Computed values

- silanol-terminated SiO<sub>2</sub> (α-cristobalite, (101) face) with 4.9 single ≡Si–OH sites per nm², C atom (in C5H5FeO3; bonded to H, O and 2 C; one of 2 alike) of the adsorbed product of the step O-Fe(C5H5)* + O3 → O-Fe(C5H5O3)* (earlier: FeCp2 binds at O-H and loses Cp as CpH), surface concentration Γ = 0.61 nm⁻²: r2SCAN ΔSCF on r2SCAN+rVV10 geometries (remark: not checked against measurements; the product may have lower forms; less sure, as electrons probably drifted into a level that the hole pulls down) core-level C 1s binding-energy shift (relative to C bonded to H, 2 C and Fe in gaseous FeCp2) 1.95 eV, final-state (screening) part of the C 1s shift (relative to C bonded to H, 2 C and Fe in gaseous FeCp2) -0.21 eV
- Si(110), with one H on each top Si atom, C atom (in C5H9O2; bonded to 3 H and C; one of 2 alike) of reacted acetylacetone (enol) (turned into C5H9O2 (with H from the slab, on Si)), coverage 0.80 per nm²: HSE06 ΔSCF on r2SCAN+rVV10 geometries (remark: not checked against measurements; other products may be lower) core-level C 1s binding-energy shift (relative to C bonded to 3 H and C in gaseous Hacac, a mean over 2 such atoms) -1.59 eV
- bare GaN(10-10), C atom (bonded to O and Mo, and to N of the surface) of intact adsorbed Mo(CO)6, coverage 1.01 per nm²: PBEsol ΔSCF on r2SCAN+rVV10 geometries (remark: not checked against measurements; less sure, as electrons probably drifted into a level that the hole pulls down) core-level C 1s binding-energy shift (relative to C bonded to O and Mo in gaseous hexacarbonylmolybdenum) -1.62 eV
- pristine (010) facet of Pnma NiSi (smallest lattice constant b), C atom (bonded to 3 H and Si; one of 3 alike) of intact adsorbed SiMe3(OH), surface concentration Γ = 0.89 nm⁻²: RPBE ΔSCF on r2SCAN+rVV10 geometries (remark: not checked against measurements; the thin slab distorts; the surface is metastable, as it has a lower form; the hole is probably overscreened in this small cell) core-level C 1s binding-energy shift (relative to C bonded to 3 H and Si in gaseous SiMe3(OH), after adding the adsorbate-free surface's work function) -0.52 eV
- hydroxylated α-Al<sub>2</sub>O<sub>3</sub>(0001) termination with 15.3 μ-OH/nm², C atom (bonded to 3 H and N; one of 8 alike) of intact adsorbed Zr(NMe2)4, surface concentration Γ = 0.73 nm⁻²: PBEsol ΔSCF on r2SCAN+rVV10 geometries (remark: not checked against measurements) core-level C 1s binding-energy shift (relative to C bonded to 3 H and N in gaseous Zr(NMe2)4, a mean over 8 such atoms) -1.21 eV
- clean Ge(100)-p(2×2) surface with asymmetric dimers, C atom (in CH3In; bonded to 3 H and In) of the adsorbed product of the step InMe2* → InMe* + Me* (earlier: InMe3 dissociates at its bond to Me), surface concentration Γ = 0.78 nm⁻²: PBEsol ΔSCF on r2SCAN+rVV10 geometries (remark: not checked against measurements; the product may have lower forms) core-level C 1s binding-energy shift (relative to C bonded to 3 H and In in gaseous InMe3) -1.22 eV
- bare β-Si<sub>3</sub>N<sub>4</sub> (0001) surface, C atom (bonded to 3 H and C; 2.3 Å above the adsorbate-free surface's top heavy atom) of intact adsorbed SiH2(NEt2)2, surface concentration Γ = 0.67 nm⁻²: PBEsol ΔSCF on r2SCAN+rVV10 geometries (remark: not checked against measurements; the surface is metastable, as it has a lower form; partly dissociated, with a bond stretched by over 18%; at best metastable, as a reacted form is lower) core-level C 1s binding-energy shift (relative to C bonded to 3 H and C in gaseous SiH2(NEt2)2) -0.26 eV
- monoclinic zirconium dioxide, defect pair of carbon replacing oxygen and gallium replacing zirconium, charge -3, on the O site with 4 Zr at 2.15 to 2.27 Å, atom: C with 1 Ga at 1.95 Å and 3 Zr at 2.18 to 2.21 Å, part of the defect: HSE06 ΔSCF on r2SCAN geometries (remark: such values missed their lab check) core-level C 1s binding-energy shift (relative to interstitial C at charge +4) -12.27 eV
- bare Pd(111), C atom (in C5H5Mg; bonded to H, 2 C and Mg; one of 5 alike) of reacted MgCp2 (split into C5H5Mg (on Pd) and C5H5 (on Pd)), coverage 0.95 per nm²: RPBE ΔSCF on r2SCAN+rVV10 geometries (remark: not checked against measurements; other products may be lower; a charge-transfer final state, so the main line may lie higher) core-level C 1s binding-energy shift (relative to C bonded to H, 2 C and Mg in gaseous MgCp2, after adding the adsorbate-free surface's work function) -0.75 eV
- hydroxyl-covered monoclinic HfO<sub>2</sub>(-111) with OH densities of 2.3 nm⁻² (terminal) and 2.3 nm⁻² (bridging), C atom (bonded to 3 H and N; one of 8 alike) of intact adsorbed Hf(NMe2)4, surface concentration Γ = 0.76 nm⁻²: HSE06 ΔSCF on r2SCAN+rVV10 geometries (remark: not checked against measurements; at best metastable, as a reacted form is lower) core-level C 1s binding-energy shift (relative to C bonded to 3 H and N in gaseous Hf(NMe2)4, a mean over 8 such atoms) -0.71 eV
- Ir(111) (clean surface), C atom (bonded to O and 2 C; one of 3 alike) of intact adsorbed Ir(acac)3, surface concentration Γ = 0.63 nm⁻²: RPBE ΔSCF on r2SCAN+rVV10 geometries (remark: not checked against measurements; a charge-transfer final state, so the main line may lie higher) core-level C 1s binding-energy shift (relative to C bonded to O and 2 C in gaseous Ir(acac)3, after adding the adsorbate-free surface's work function) 0.05 eV
- OH-terminated bixbyite In<sub>2</sub>O<sub>3</sub>(111) with a bridging OH density of 3.4 nm⁻², C atom (in C3H9Si; bonded to 3 H and Si; one of 3 alike) of reacted SiMe3Cl (split into C3H9Si (on O) and Cl (on In)), surface concentration Γ = 0.56 nm⁻²: PBEsol ΔSCF on r2SCAN+rVV10 geometries (remark: not checked against measurements; other products may be lower) core-level C 1s binding-energy shift (relative to C bonded to 3 H and Si in gaseous SiMe3Cl) -2.26 eV
- AlN(0001) surface with three F atoms per four surface Al atoms, C atom (in C2H6Ga; bonded to 3 H and Ga, and to Al of the surface) of reacted GaMe3 (split into C2H6Ga (on Al and F) and CH3 (on Al)), surface concentration Γ = 1.00 nm⁻²: PBEsol ΔSCF on r2SCAN+rVV10 geometries (remark: not checked against measurements; the slab has an unscreened polarization field; other products may be lower) core-level C 1s binding-energy shift (relative to C bonded to 3 H and Ga in gaseous GaMe3) 0.84 eV
- Ta(110) (clean surface), C atom (in C4F2; bonded to F and 2 C, and to Ta of the surface) of reacted hexafluorobutadiene (split into 4 × F (on Ta) and C4F2 (on Ta)), surface concentration Γ = 0.81 nm⁻²: PBEsol ΔSCF on r2SCAN+rVV10 geometries (remark: not checked against measurements; other products may be lower) core-level C 1s binding-energy shift (relative to C bonded to 2 C and F in gaseous C4F6, after adding the adsorbate-free surface's work function) -3.13 eV
- bare Cu<sub>2</sub>O (111) substrate, C atom (bonded to H, O and 2 C) of intact adsorbed iPrOH, surface concentration Γ = 0.81 nm⁻²: HSE06 ΔSCF on r2SCAN+rVV10 geometries (remark: not checked against measurements; another termination may be more stable; the surface is metastable, as it has a lower form; includes a rearrangement of the slab; less sure, as electrons probably drifted into a level that the hole pulls down) core-level C 1s binding-energy shift (relative to C bonded to H, O and 2 C in gaseous iPrOH) 0.06 eV
- O(2×2)/Ru(0001) surface with hcp-site O at 1/4 ML coverage, C atom (bonded to H, 2 C and Ru; one of 7 alike) of intact adsorbed Ru(EtCp)2, surface concentration Γ = 0.99 nm⁻²: PBEsol ΔSCF on r2SCAN+rVV10 geometries (remark: not checked against measurements; the hole is probably overscreened in this small cell) core-level C 1s binding-energy shift (relative to C bonded to H, 2 C and Ru in gaseous Ru(EtCp)2, a mean over 7 such atoms, after adding the adsorbate-free surface's work function) 0.09 eV
- SiO<sub>2</sub>/4H-SiC(11-20) interface, C atom (bonded to 3 Si at 1.77 to 1.78 Å; 2.1 Å from the defect's centre; 2.0 Å into the 4H-SiC from the interface) at a Si vacancy (charge -3; spin moment 1 μB; 3.8 Å into the 4H-SiC from the interface) in a stack: HSE06 ΔSCF (remark: atoms' shifts narrowly missed their lab check; one small model of the interface; the mean of any spin-split line) core-level C 1s binding-energy shift (relative to the same atom without the defect) -3.20 eV
- Si0.5Ge0.5(100)-(2×1), with one H on each dimer atom, C atom (in C5H11O2; bonded to 3 H and C; one of 3 alike) of reacted tBuCOOH (turned into C5H11O2 (with H from the slab, on Si)), coverage 0.82 per nm²: r2SCAN ΔSCF on r2SCAN+rVV10 geometries (remark: not checked against measurements; one random arrangement of the alloy; other products may be lower) core-level C 1s binding-energy shift (relative to C bonded to 3 H and C in gaseous tBuCOOH, a mean over 3 such atoms) -0.88 eV, initial-state part of the C 1s shift (relative to C bonded to 3 H and C in gaseous tBuCOOH, a mean over 3 such atoms) 0.17 eV, final-state (screening) part of the C 1s shift (relative to C bonded to 3 H and C in gaseous tBuCOOH, a mean over 3 such atoms) -1.05 eV
- wurtzite (B4) ZnO with a bare (10-10) surface, C atom (in C3H7O; bonded to 3 H and C; one of 2 alike) of the adsorbed product of the step Ti(OiPr)4 → Ti(OiPr)3* + OiPr*, surface concentration Γ = 0.75 nm⁻²: r2SCAN ΔSCF on r2SCAN+rVV10 geometries (remark: not checked against measurements; the product may have lower forms) core-level C 1s binding-energy shift (relative to C bonded to 3 H and C in gaseous Ti(OiPr)4) -0.31 eV, initial-state part of the C 1s shift (relative to C bonded to 3 H and C in gaseous Ti(OiPr)4) 0.63 eV, final-state (screening) part of the C 1s shift (relative to C bonded to 3 H and C in gaseous Ti(OiPr)4) -0.94 eV
- bare TiN (100) substrate, C atom (in CH3; bonded to 3 H, and to Ti of the surface) of the adsorbed product of the step AlMe2(OiPr) → AlMe(OiPr)* + Me*, surface concentration Γ = 0.86 nm⁻²: RPBE ΔSCF on r2SCAN+rVV10 geometries (remark: not checked against measurements; the program warned about the relaxation's electronic state; the product may have lower forms; the hole is probably overscreened in this small cell) core-level C 1s binding-energy shift (relative to C bonded to 3 H and Al in gaseous AlMe2(OiPr), after adding the adsorbate-free surface's work function) -3.74 eV
- bare anatase TiO2(101), C atom (bonded to 3 H and Si; one of 3 alike) of intact adsorbed SiMe3(NMe2), coverage 0.86 per nm²: PBEsol ΔSCF on r2SCAN+rVV10 geometries (remark: not checked against measurements) core-level C 1s binding-energy shift (relative to C bonded to 3 H and Si in gaseous SiMe3(NMe2)) 0.09 eV
- Al(111) (clean surface), C atom (bonded to 2 F and C, and to Al of the surface; one of 2 alike) of intact adsorbed hexafluorobutadiene, surface concentration Γ = 0.91 nm⁻²: r2SCAN ΔSCF on r2SCAN+rVV10 geometries (remark: not checked against measurements; at best metastable, as a reacted form is lower) core-level C 1s binding-energy shift (relative to C bonded to 2 F and C in gaseous C4F6, after adding the adsorbate-free surface's work function) -4.32 eV, initial-state part of the C 1s shift (relative to C bonded to 2 F and C in gaseous C4F6, after adding the adsorbate-free surface's work function) -1.83 eV, final-state (screening) part of the C 1s shift (relative to C bonded to 2 F and C in gaseous C4F6, after adding the adsorbate-free surface's work function) -2.49 eV
- Ni(111) (clean surface), C atom (in C2H5Zn; bonded to 2 H, C and Zn) of the adsorbed product of the step ZnEt2 → ZnEt* + Et*, surface concentration Γ = 1.20 nm⁻²: PBEsol ΔSCF on r2SCAN+rVV10 geometries (remark: not checked against measurements; the product may have lower forms) core-level C 1s binding-energy shift (relative to C bonded to 2 H, C and Zn in gaseous ZnEt2, after adding the adsorbate-free surface's work function) -1.08 eV
- gaseous difluoromethane (CH2F2), C atom (bonded to 2 H and 2 F), free gas-phase molecule: CCSD(T) with a fixed core hole on r2SCAN+rVV10 geometries core-level C 1s binding-energy shift (relative to C bonded to 4 H in gaseous CH4) 5.53 eV
- HfZrO4 (space group Pc), C on O's site next to Y on Hf's site, polar orthorhombic phase, Hf and Zr in alternate (001) planes, charge -1, on the O site with 2 Hf at 2.12 to 2.24 Å and 2 Zr at 2.15 to 2.26 Å, atom: C with 1 O at 1.58 Å, 1 Hf at 2.12 Å, 2 Zr at 2.12 to 2.32 Å and 1 Y at 2.45 Å, part of the defect: PBEsol ΔSCF on r2SCAN geometries (remark: such values missed their lab check) core-level C 1s binding-energy shift (relative to C on O's site at charge -2) 2.44 eV
- bare Cu(111), C atom (bonded to 3 H and As; one of 3 alike) of intact adsorbed AsMe3, coverage 1.14 per nm²: PBEsol ΔSCF on r2SCAN+rVV10 geometries (remark: not checked against measurements; the hole is probably overscreened in this small cell) core-level C 1s binding-energy shift (relative to C bonded to 3 H and As in gaseous AsMe3, after adding the adsorbate-free surface's work function) -0.54 eV
- Co(0001) (clean surface), C atom (bonded to 2 H, N and C) of intact adsorbed BuNH2, surface concentration Γ = 1.19 nm⁻²: RPBE ΔSCF on r2SCAN+rVV10 geometries (remark: not checked against measurements; the hole is probably overscreened in this small cell) core-level C 1s binding-energy shift (relative to C bonded to 2 H, N and C in gaseous BuNH2, after adding the adsorbate-free surface's work function) -0.45 eV
- bare InP (110) substrate, C atom (bonded to H, N and C; one of 2 alike) of intact adsorbed pyridine, surface concentration Γ = 0.68 nm⁻²: HSE06 ΔSCF on r2SCAN+rVV10 geometries (remark: not checked against measurements; less sure, as electrons probably drifted into a level that the hole pulls down) core-level C 1s binding-energy shift (relative to C bonded to H, N and C in gaseous pyridine) -0.20 eV
- bare zinc-blende ZnS(110), C atom (bonded to 2 H, O and C) of intact adsorbed EtOH, coverage 0.82 per nm²: HSE06 ΔSCF on r2SCAN+rVV10 geometries (remark: not checked against measurements) core-level C 1s binding-energy shift (relative to C bonded to 2 H, O and C in gaseous EtOH) -0.30 eV